Within r²SCAN, the complex formed by a H interstitial defect and a Ga dopant on a Hf site in ordered Hf0.5Zr0.5O2 (Pc, No. 7) (C1-symmetric defect in the -2 charge state, polar orthorhombic host with alternating hafnium and zirconium (001) planes) (remark: the structure may be metastable in r2SCAN) is found to have a H–Zr bond length at the defect of 1.956 Å and a total spin moment m_spin of 0 μB.
Within r²SCAN, Cl on O's site next to interstitial H in monoclinic ZrO2 (P21/c) (charge 0, at a 3-fold site of O, C1 symmetry) is found to have a shortest defect bond length d_H-Zr from a single-k-point calculation in the 72-site supercell of 1.957 Å and a total spin moment m_spin of 0 μB.